- ordered Rb0.5K0.5Sn (1 0 1) surface (I41/acd): r²SCAN+rVV10 surface energy 0.32 J/m²
- Ni4As3P2 (10-10) surface (P-6m2), spin polarisation off: r²SCAN surface energy 0.89 J/m²